DFT results

formula, space group, case, functional, remark, result
Mn2Pd6Ag, C2/m, -, WC, not the ground state, DOS within ~0.2 eV of E_F 0.577 states/eV per atom; spin polarisation of the electronic states near the Fermi level -3.56 %; maximum site-projected spin moment 4.004 μ_B
Au9Sn (010) surface, C2/m, 6.2 Å film, DFT-PBEsol, -, DOS within ~0.2 eV of E_F 0.337 states/eV per atom
Ca4La2As3O2 (101) surface, I4/mmm, 13.3 Å film, DFT-PBEsol, -, DOS within ~0.2 eV of E_F 0.402 states/eV per atom
LaNiCu2, R3m, "(11-20) surface, 8.2 Å film", DFT-PBEsol, -, DOS within ~0.2 eV of E_F 0.656 states/eV per atom
L12 Fe3Ni (111) surface, -, 8.0 Å film, rVV10, -, DOS within ~0.2 eV of E_F 1.362 states/eV per atom; spin polarisation of the electronic states near the Fermi level -18.43 %; maximum site-projected spin moment 2.581 μ_B
RhNiP (100) surface, P4/nmm, 6.9 Å film, r2SCAN+rVV10, -, DOS within ~0.2 eV of E_F 0.462 states/eV per atom
Pt5Al (10-10) surface, P-62m, 4.1 Å film, TASK, -, DOS within ~0.2 eV of E_F 1.387 states/eV per atom
HfCuGe2 (100) surface, P4/nmm, 9.4 Å film, vdW-DF-cx, -, DOS within ~0.2 eV of E_F 0.510 states/eV per atom